We ran HSE06 on rhombohedral RbAsTe<sub>2</sub> in R3m, rhombohedral and found that its calculated minimum direct energy gap is 1.540 eV.